Computed values

DFT (r2SCAN) gives TaTiMn [Imma] a density of electronic states g(E) within roughly 0.2 eV on either side of the Fermi level of 0.644 states/eV per atom.
DFT-LDA gives Mo2Ru3Ag2Rh [Amm2] (using the Mo2Ru3Ir2Rh cell parameters) a density of electronic states g(E) within roughly 0.2 eV on either side of the Fermi level of 0.698 states/eV per atom.
DFT (PBEsol) predicts that Ti2GaC [R3m] has a density of electronic states g(E) within roughly 0.2 eV on either side of the Fermi level of 0.322 states/eV per atom, a Fermi velocity averaged over the Fermi surface of 4.468 10⁵ m/s, a Voigt–Reuss–Hill shear modulus of 111.3 GPa, a modulus of elasticity (Hill average) of 267.3 GPa, an elastic stiffness constant C11 of 318.9 GPa and an elastic stiffness constant C12 of 75.99 GPa.
DFT (PBEsol) gives Co2TaSi2 [I4/mmm] a density of electronic states g(E) within roughly 0.2 eV on either side of the Fermi level of 0.468 states/eV per atom, a Voigt–Reuss–Hill shear modulus of 117.4 GPa, a modulus of elasticity (Hill average) of 301.6 GPa, an elastic stiffness constant C11 of 363.2 GPa, an elastic stiffness constant C12 of 171.7 GPa and an elastic stiffness constant C13 of 156.7 GPa.